Calculated properties

Calculations on the band of the Si-O stretch of OH bonded to Hf and Si (one mode per cell) at the reacting site after the step O-H* + HfI4 → O-HfI3* + HI on hydroxylated α-cristobalite SiO2(101) (single silanols, 4.9 OH/nm²) (1.6 nm² cell) with r2SCAN+rVV10 (remark: the product may have lower forms) yield an average bond length for the stretching mode of 1.679 angstrom and a bond-parallel Cartesian force constant k∥ between the two bonded atoms of 18.0 eV/Å².
Calculations on the band of the Si-N stretch of NH2 bonded to Si (one mode per cell) at the reacting site after the step N-H* + SiH3(NiPr2) → N-SiH3* + HNiPr2 on NH2/NH-terminated β-Si3N4(0001) (6.0 NH2 nm⁻², 6.0 NH nm⁻²) (1.5 nm² cell) with r2SCAN+rVV10 (remark: the product may have lower forms) yield an average bond length for the stretching mode of 1.727 angstrom and a bond-parallel Cartesian force constant k∥ between the two bonded atoms of 20.3 eV/Å².
Calculations on the band of the O-H stretch of hydrogen-bonded OH bonded to two Hf (the higher in wavenumber of 2 such; one mode per cell) at the reacting site after the step O-H* + O-HfCl3* → (O)2HfCl2* + HCl (earlier: HfCl4 binds at O-H and loses Cl as HCl; one surface proton had also moved) on hydroxylated m-HfO2(001) with 7.6 bridging OH/nm² (1.1 nm² cell) with PBEsol (remark: the product may have lower forms) yield an average bond length for the stretching mode of 1.009 angstrom.
Calculations on the band of the Si-H stretch of SiH bonded to three Si (the higher in wavenumber of 2 such; one mode per cell) at the reacting site after the step Si-H* + Hf(NEt2)4 → Si-Hf(NEt2)3* + HNEt2 on H/Si(100)-(2×1) at 1 ML coverage (one H on each dimerized Si) (1.2 nm² cell) with r2SCAN+rVV10 (remark: the product may have lower forms) yield an average bond length for the stretching mode of 1.489 angstrom and a bond-parallel Cartesian force constant k∥ between the two bonded atoms of 16.2 eV/Å².
With PBEsol, we obtain for the band of the symmetric C-H stretch of CH3 bonded to C (2 modes per cell) at the reacting site after the step Ru(dmbd)(CO)3 → Ru(dmbd)(CO)2* + CO* (dmbd = 2,3-dimethylbutadiene) on clean (110) surface of tungsten (1.1 nm² cell) (remark: the product may have lower forms) an average bond length for the stretching mode of 1.107 angstrom.
Calculations on the band of the antisymmetric C-H stretch of CH3 bonded to C (mixed with the symmetric C-H stretch of CH2 bonded to C and Ir; 2 modes per cell) at the reacting site before the step Et* + H* → C2H6 (earlier: C2H6 dissociates at a bond to H) on clean (111) surface of iridium (1.0 nm² cell) with r2SCAN+rVV10 yield an average bond length for the stretching mode of 1.099 angstrom, a bond-parallel Cartesian force constant k∥ between the two bonded atoms of 28.1 eV/Å² and a relative contribution of the named vibration to the band of 78 %.
Calculations on the band of the Si-O stretch of O bonded to three Al and Si (mixed with the symmetric Al-O stretch of O bonded to three Al and Si; one mode per cell) at the reacting site after the step SiMe2(NMe2)2 → SiMe2(NMe2)* + NMe2* on Al2O3(0001) (α phase, bare surface) (1.4 nm² cell) with r2SCAN+rVV10 (remark: other bonds also changed, which the equation doesn't show; the product may have lower forms) yield an average bond length for the stretching mode of 1.703 angstrom, a bond-parallel Cartesian force constant k∥ between the two bonded atoms of 15.1 eV/Å² and a relative contribution of the named vibration to the band of 41 %.
Calculations on the band of the O-H stretch of OH bonded to Ga (one mode per cell) at the reacting site after the step O-SiH2(NEt2)* + H2O → O-SiH2(OH)* + HNEt2 (earlier: SiH2(NEt2)2 binds at O-H and loses NEt2 as HNEt2) on amorphous InGaZnO4 with a surface OH density of 6.9 nm⁻² (1.2 nm² cell) with rev-vdW-DF2 (remark: one small patch, and a learned potential made the glass; the product may have lower forms) yield an average bond length for the stretching mode of 0.973 angstrom.
Calculations on the band of the antisymmetric N-C stretch of CH3 bonded to N (mixed with the rock of CH3 bonded to N; the lower in wavenumber of 2 such; one mode per cell) at the reacting site after the step Hf(NMe2)4 → Hf(NMe2)3* + NMe2* on clean (0001) surface of ruthenium (1.0 nm² cell) with r2SCAN+rVV10 (remark: the product may have lower forms) yield an average bond length for the stretching mode of 1.464 angstrom, a bond-parallel Cartesian force constant k∥ between the two bonded atoms of 18.2 eV/Å² and a relative contribution of the named vibration to the band of 47 %.
With r2SCAN+rVV10, we obtain for the band of the antisymmetric Hf-Cl stretch of Cl bonded to Hf (mixed with the skeletal bend at Ga bonded to four N; one mode per cell) at the reacting site after the step N-H* + HfCl4 → N-HfCl3* + HCl on GaN(10-10) with NH2 and H coadsorbed one per site on all first-layer Ga and N atoms respectively (1.0 nm² cell) (remark: the product may have lower forms) an average bond length for the stretching mode of 2.447 angstrom and a bond-parallel Cartesian force constant k∥ between the two bonded atoms of 7.3 eV/Å².
Calculations on the band of the symmetric N-H stretch of NH2 bonded to Hf (2 modes per cell) at the reacting site after the step N-H* + N-Hf(NH2)3* → (N)2Hf(NH2)2* + NH3 (earlier: HfCl4 binds at N-H and loses Cl as HCl, then NH3 replaces the grafted group's Cl with NH2, releasing HCl (three times)) on AlN(10-10) with NH2 and H coadsorbed one per site on all first-layer Al and N atoms respectively (0.9 nm² cell) with r2SCAN+rVV10 (remark: the product may have lower forms) yield an average bond length for the stretching mode of 1.014 angstrom and a bond-parallel Cartesian force constant k∥ between the two bonded atoms of 41.2 eV/Å².